Q: What does DFT-r2SCAN give for an O atom (bonded to 1 Ga and 2 Zn; 3.30 Å from the defect) at an O vacancy (charge 0; the missing O was bonded to 1 Ga and 3 Zn; nearest metals Ga at 1.6 Å, Zn at 1.7 Å, Zn at 1.8 Å, Zn at 2.7 Å and Zn at 3.0 Å) in amorphous In-Ga-Zn oxide (In:Ga:Zn = 1:3:6) (remark: such values missed their lab check; a learned potential made the glass)?
A: The ¹⁷O quadrupole coupling constant (C_Q) is 4.38 MHz and the EFG asymmetry parameter η is 0.34.

Q: What does RPBE//rev-vdW-DF2 give for Si<sub>2</sub>H<sub>6</sub>* dissociation into SiH<sub>3</sub>SiH<sub>2</sub>* and H* on the Si-terminated (112) surface of tetragonal MoSi<sub>2</sub> with 6.5 preadsorbed Br atoms per nm² (in-plane cell area 1.24 nm²) (remark: the layer has a lower arrangement that the search missed; the surface itself rearranges)?
A: The transition-state energy referenced to the vapour-phase reactant is 2.12 eV.

Q: What does rev-vdW-DF2 give for Cu(P(CH3)3)Cp adsorbed on Cu(111)?
A: The ΔE<sub>ZPE</sub> upon adsorption is -0.05 eV, the adsorbate net charge from Bader charge analysis is 0.03 e and the change in work function due to adsorption of one adsorbate per 1.41 nm² is -1.30 eV.

Q: What does LAK ΔSCF on r²SCAN geometries give for an In atom (neighbours O at 2.11, 2.17, 2.21 and 2.43 Å; H at 1.74 Å; nearest metal Ga at 3.09 Å; 1.74 Å from the defect) at an O vacancy with one H 2.5 Å away (charge -1; as H on metal; the missing O was bonded to 3 In and 1 Ga; the metals nearest to the vacant site are Ga at 1.6 Å, In at 2.1 Å, In at 2.2 Å, In at 2.4 Å and In at 3.6 Å) in amorphous InGaZnO_x (In/Ga/Zn molar ratio 10/1/1) (remark: not checked against measurements; a learned potential made the glass; the structure isn't a minimum in HSE06; metals trap two of the electrons, and in HSE06 such forms are almost never as stable as charge +1; without the cell's charged background, about 0.2 eV higher per unit of positive charge)?
A: The In 3d XPS binding energy shift vs. the mean over In atoms in the defect-free film is 0.24 eV.

Q: What does ωB97M-V//r²SCAN+rVV10 give for the etch step (*As)2(*Br)2InBr → the surface without it + InBr3(g) (InBr3 leaving; once the site has reacted with 3 Br2) on bare In0.5Ga0.5As(110) (1.46 nm² cell) (remark: not checked against measurements; the alloy is an ordered stand-in; the products lie above the transition state; the saddle covers only part of the step)?
A: The activation barrier is 1.06 eV and the overall activation barrier including product desorption (maximum energy increase from any state to a subsequent one) is 1.46 eV.

Task: estimate the r²SCAN with HSE06 band edges result for a silicon dopant on an oxygen site (Si<sub>O</sub>) in argutite (germanium oxide) (remark: an unsure finite-size correction; the host's gap may be too narrow).
Answer: (6+/4+) level relative to the valence band maximum 1.36 eV and (6+/4+) level's depth below the conduction band minimum 2.40 eV

Q: What does DFT-r2SCAN give for amorphous Ru<sub>50</sub>Ta<sub>50</sub> with one added Pt atom (seeded in the largest open-volume sites and relaxed, site-averaged) (remark: a learned potential made the glass)?
A: The Bader charge of Pt at the transition state of the easiest hop is -1.28 e, the V<sub>Bader</sub>(Pt) at the lowest-barrier saddle point is 20.2 Å3, the local moment on the Pt atom at the top of the lowest migration barrier is 0 μB and the Pt nearest-neighbor distance in the transition state of the easiest hop is 2.50 Å.

Task: estimate the r²SCAN ΔSCF on r²SCAN+rVV10 geometries result for a surface Co atom (bonded to 7 Si, and to Br of the adsorbate; 0.5 Å below the adsorbate-free surface's top heavy atom; one of 2 alike) beside intact adsorbed TiBr4 on bare CoSi2(111), ending in a Si-Co-Si trilayer (coverage 0.91 per nm²) (remark: its lab check passed, but had no case like this; partly dissociated, with a bond stretched by over 18%; at best metastable, as a reacted form is lower).
Answer: XPS chemical shift of Co 2p3/2 from the substrate component -0.32 eV, Co 2p3/2 initial-state shift vs. the substrate line -0.13 eV and screening component of the substrate-referenced cobalt 2p3/2 binding-energy shift -0.19 eV